| formula | symmetry | system | functional | result |
|---|---|---|---|---|
| Sr₄SiSe₂ | #12 | spin polarisation off | DFT-r2SCAN | volume 34.5 Å³/atom |
| CaNb2S6 | P-1 | - | DFT-r2SCAN | largest atomic moment 0.23 μB; magnetisation 0.00 T; lead of parallel spins over the best other order -5 meV per magnetic atom |